Computed values

crystal  symmetry  system  functional  result
Ge  Ia-3  -  DFT (LDA)  density of states within about 0.2 eV of the Fermi level 0.201 states/eV per atom; energy relative to the P43212 structure 7.01 meV/atom
Bi2Cd  P6/mmm, hexagonal  -  DFT (LDA)  density of states within about 0.2 eV of the Fermi level 0.576 states/eV per atom; mean Fermi velocity 9.203 10⁵ m/s
Ir2NiSi6  P-3m1  -  DFT-PBE  density of states within about 0.2 eV of the Fermi level 0.249 states/eV per atom
dhcp Pd  -  biaxially strained by +1% in the (0001) plane  DFT (r2SCAN)  density of states within about 0.2 eV of the Fermi level 2.196 states/eV per atom; mean Fermi velocity 2.213 10⁵ m/s